Calculated properties

r²SCAN run on TaPd7 [I4/mmm], -1.5% biaxial strain in the (110) plane finished: DOS near EF (about ±0.2 eV) = 0.392 states/eV per atom, E(ε) − E(0) = 7.565 meV/atom, ⟨σ∥⟩ (tension positive) = -5.294 GPa
PET-MAD-S 1.6 (machine-learned potential) run on ScHfN [P-6m2, No. 187], at p = 7.5 GPa finished: atomic volume = 14.5 A^3/atom
HSE run on K2SBr3F3 [Fmm2] finished: calculated band gap Eg = 2.62 eV
r²SCAN run on ScRuAl5 [P4/mmm] finished: atomic volume = 16.9 A^3/atom
HSE06+D3 run on C14H14Cl2CdN2O [P-1] finished: calculated minimum direct band gap = 2.895 eV
GGA-PBEsol run on RuAgCo [P3m1, No. 156] (remark: doubtful) finished: DOS near EF (about ±0.2 eV) = 0.939 states/eV per atom, near-EF spin polarization = -26.44 %, largest on-site spin moment = 1.761 μ_B
GGA-PBEsol run on In3Al2As2Sb3 [R3m, No. 160], ε_biax = -1% in the (0001) plane finished: atomic volume = 29.3 A^3/atom
LDA run on Cs2Au2HfSe4 [C222] finished: calculated band gap Eg = 0.85 eV
HSE run on TiWCo5Pt [Pmm2, No. 25] (remark: without LO-TO splitting) finished: top zone-centre optical mode = 302 cm⁻¹
vdW-DF2 run on Sc2Ru4GaTl [P4/mmm, No. 123] finished: E_f = -0.18 eV/atom
HSE run on Hf2TiO5 [Cmc21, No. 36], at p = 6 GPa finished: calculated band gap Eg = 1.48 eV
MACE-MPA-0 (machine-learned potential) run on SrScAlSe4 [P4/nbm] finished: atomic volume = 29.6 A^3/atom
r2SCAN+rVV10 run on WRu4NiAl2 [R-3m, No. 166] finished: DOS near EF (about ±0.2 eV) = 0.646 states/eV per atom
OFR2 run on CaFeAuSi2 [I-4m2, No. 119] (remark: not the ground state) finished: DOS near EF (about ±0.2 eV) = 0.676 states/eV per atom, near-EF spin polarization = -26.55 %, largest on-site spin moment = 1.952 μ_B
PET-OMat-S (machine-learned potential) run on Ti6NbWFe4 [I4/mmm, No. 139] finished: Hill shear modulus = 64.17 GPa, modulus of elasticity (Hill average) = 171.2 GPa, C11 = 256.5 GPa, C12 = 157.5 GPa, C13 = 121.4 GPa, C33 = 242.1 GPa
vdW-DF-cx run on FeRh2Ga3 [P4/mmm] (remark: doubtful: it includes the strain energy of another functional's geometry) finished: E_f = -0.46 eV/atom